First-principles data

Ge$_2$NiPt$_3$Si$_2$ [Pm], uniaxial strain ∥ [010]: +3.6% by SevenNet-0 (machine-learned potential) -> strain energy 1.848 meV per atom, longitudinal stress in uniaxial tension (+) or compression (−) 1.159 GPa